DFT results

ordered In0.5Al1.5O3 (space group R3, no. 146) by TPSS => hole effective mass (harmonic mean over directions) 2.132 m_0